r2SCAN run on W7Ir (C2/m) finished: theoretical density = 19.52 g/cm^3, nearest-neighbor distance averaged over all atoms = 2.693 Å, lattice constant a = 5.483 Å, unit-cell edge length b = 8.881 Å, c lattice constant = 5.483 Å, conventional unit cell angle β = 109.5 degrees
HSE06 run on Ni4SnZr (F-43m), under an applied pressure of 2.5 GPa finished: lowest Γ-point phonon frequency excluding acoustic modes (imaginary reported as negative) = -103.4 cm^-1
HSE06 run on Zn3Pd2Sc (P4mm) finished: ΔH_f = -0.62 eV per atom
r2SCAN run on Zr2HfC2 (R-3m), in the unit cell of HfTi2C2 finished: average DOS within approximately ±0.2 eV of the Fermi level = 0.326 states/eV per atom, Drude ħω_p (rms average over x, y and z) = 3.469 eV, Drude plasma frequency for light polarized in the basal plane = 3.681 eV, Drude ħω_p (c-axis component) = 3.001 eV, directionally averaged resistivity–mean free path product = 19.03 10⁻¹⁶ Ω m², ab-plane ρ × λ = 16.95 10⁻¹⁶ Ω m²
r2SCAN run on YInS3 (Pnma) finished: atomic volume = 22.1 Å3/atom
CAM-B3LYP run on CuRb5Sb2 (R-3m) finished: computed bandgap energy = 3.65 eV
LDA run on GaCo2Ti (Fm-3m), biaxial ε_∥ = +3%, (001) plane (remark: doubtful) finished: E_strain = 11.33 meV atom⁻¹, mean in-plane stress σ_∥ (positive = tensile) = 6.662 GPa
LDA run on AuPtY2 (Amm2) finished: average DOS within approximately ±0.2 eV of the Fermi level = 0.638 states/eV per atom, ⟨v_F⟩ = 4.387 10⁵ m/s